Calculated properties

We ran MS2 on La<sub>2</sub>AsBi (No. 123) (keeping the Y<sub>2</sub>AsBi lattice) and found that its average DOS within approximately ±0.2 eV of the Fermi level is 0.125 states/eV per atom.
When Al<sub>4</sub>Ru<sub>5</sub>W (No. 123) (under 5 GPa pressure) is calculated with M06-SX, the calculated energy gap is 0.00 eV.
We ran PBEsol on AgSbF<sub>4</sub> (No. 123) (remark: without LO-TO splitting) and found that its maximum zone-center phonon frequency (no LO-TO splitting) is 365 cm-1.
When Tl2SbBi (P-4m2) is calculated with PBEsol, the average DOS within approximately ±0.2 eV of the Fermi level is 0.197 states/eV per atom and the Fermi velocity averaged over the Fermi surface is 5.711 10⁵ m/s.
We ran MACE-MPA-0 (machine-learned potential) on ordered Bi<sub>2</sub>SSe<sub>0.5</sub>Te<sub>1.5</sub> (No. 44) and found that its E<sub>f</sub> is -0.09 eV atom⁻¹.
We ran PET-OMAD-S (machine-learned potential) on Ti4VGe3 (I4/mcm) (-1.2% uniaxial strain along [110]) and found that its strain-induced change in total energy is 1.739 meV per atom and its tension-positive uniaxial stress is -3.107 GPa.
We ran HSE06 on TiNb2NiSi4 (Pm) and found that its calculated energy gap is 0.00 eV.
We ran HSE06 on Ga<sub>6</sub>InAs<sub>7</sub> (No. 160) and found that its calculated energy gap is 0.96 eV.